formula, symmetry, system, theory, remark, result, lab value
CoPtSi4, #123, "(101) surface, t_film = 9.6 Å", DFT-PBE, -, electron work function 4.97 eV, -
half-Heusler TiPtGe, -, -, r2SCANh, -, calculated electronic band gap 1.73 eV, -
ordered Ge0.4Si0.6, #12, "(100) surface, 17.1-Å-thick slab passivated with hydrogen", HSE06@PBE, -, calculated Eg^dir 1.478 eV, -
Co4GeSi3, R3, "neutral Si-on-Co antisite (next to 6 Co, 1 Ge and 6 Si), 32-atom cell", DFT-PBE, -, average outward relaxation of the first-neighbor shell around the defect 0.018 Å; maximum host-atom displacement 0.193 Å, -
ordered Mg0.7Cd0.1Zn0.2S0.6Se0.4, #1, -, TASK, doubtful: the result may have an error that comes from the set-up or the analysis, CBM effective mass 0.31 m0, -
ordered Al0.75Ga0.25P0.875Sb0.125, #8, -, DFT-PBE, -, Ga–neighbour distance averaged over the 4 closest atoms 2.424 Å; Al–neighbour distance averaged over the 4 closest atoms 2.424 Å, -
Mg2Ag5, C2/m, -, MACE-MPA-0 (machine-learned potential), -, enthalpy of formation -0.18 eV/atom, -
CsCl-type cesium iodide, -, "(110) surface, t_film = 6.4 Å", DFT-PBEsol, -, ionization potential (IP) 5.04 eV, CsI (Pm-3m): ionisation energy 6.4 eV (photoemission threshold)
gold (Au), -, "film with its surfaces parallel to the (111) planes, ca. 12 Å thick, outermost gold exchanged for platinum", DFT (LDA), -, electron work function 6.24 eV, -
NiAs-type nickel(II) telluride, #194, "(11-20) surface, t_film = 6.0 Å", DFT-PBEsol, -, average distance from each atom to its closest neighbor 2.504 Å; extent of the slab's atomic coordinates along the surface normal 4.035 Å; minimum interatomic distance 2.477 Å, -
SnGe2S3Se3, #157, "two-dimensional crystal, 2-layer-thick film", HSE06@PBE, -, calculated electronic band gap 0.84 eV, -
Y4CdAs4S, #160, "(11-20) surface, t_film = 9.0 Å", DFT (LDA), -, CBM depth below vacuum 3.62 eV, -
zinc blende aluminum arsenide, #216, "(110) surface, t_film = 6.1 Å", DFT-PBE, -, CBM depth below vacuum 5.02 eV, "AlAs (zincblende, F-43m): electron affinity 3.5 eV (298 K)"
PdNiGeSi, #25, "(110) surface, t_film = 4.6 Å", MACE-MPA-0 (machine-learned potential), -, surface energy σ 0.70 J m⁻², -
InGaAlN3, #156, "(11-20) surface, t_film = 4.9 Å", vdW-DF2, -, ionization potential (IP) 5.38 eV, -
HfZr2N3, C2/m, "(010) surface, 9.6 Å film", DFT-r2SCAN, -, calculated electronic band gap 0.00 eV, -